Computed values

Formula	Symmetry	Case	Theory	Energy relative to the R3m structure [meV/atom]
6H-SiC	P63mc	started as P63mc (form 1)	PET-OMAD-S (machine-learned potential)	-1.24